Simulation summary

r2SCAN run on AlInN2 in P3m1, -1% biaxial strain in the (11-20) plane finished: volume = 12.8 Å³/atom